Simulation summary

When B1 InSe is calculated with SOGGA, the volume per atom is 24.2 A^3/atom. We ran PET-OMAD-S (machine-learned potential) on trigonal Sc<sub>3</sub>In<sub>2</sub>AlN<sub>6</sub> (space group P-3m1, #164) and found that its volume per atom is 11.1 A^3/atom. When rhombohedral Pb<sub>5</sub>S<sub>4</sub>Te (space group R-3m, #166) (-1% biaxial strain in the (11-20) plane) is calculated with PET-OMat-S (machine-learned potential), the lowest zone-center optical phonon frequency (negative if imaginary) is 15.06 1/cm. When Ti2Os3P2 (space group R3m) is calculated with PBEsol+U, the volume per atom is 14.3 A^3/atom. When orthorhombic SrCaMg<sub>4</sub>Ga<sub>2</sub>Sn<sub>2</sub> (space group Amm2, #38) is calculated with r2SCAN+D3(BJ) (remark: doubtful: it includes the strain energy of another functional's geometry), the formation energy is -0.46 eV/atom. When monoclinic Y<sub>4</sub>ZrNbZn<sub>6</sub> (space group C2/m, #12) is calculated with HSE06, the density of states within about 0.4 eV of the Fermi energy is 0.584 states/eV per atom. We ran TM on rhombohedral Pb<sub>2</sub>GeSi<sub>2</sub> (space group R-3m, #166) (remark: doubtful: it includes the strain energy of another functional's geometry) and found that its formation energy is 0.29 eV/atom. When HfNb5Pd2 (space group Immm) is calculated with HSE06, the density of states within about 0.2 eV of the Fermi energy is 0.815 states/eV per atom. We ran GGA-PBEsol on rhombohedral SrRuPb<sub>2</sub>O<sub>6</sub> (space group R-3, #148) (remark: without LO-TO splitting) and found that its highest optical phonon frequency at Γ is 666 1/cm. When MnFeB2 (space group Amm2) is calculated with HSE06, the bulk modulus B is 201 GPa. We ran LDA on tetragonal Ti<sub>4</sub>MoPd (space group P4/mmm, #123) and found that its density of states within about 0.2 eV of the Fermi energy is 1.284 states/eV per atom. We ran r²SCAN on GaPSSe3 (space group P1) and found that its harmonic average of the effective mass of holes over crystal directions is 0.732 m0.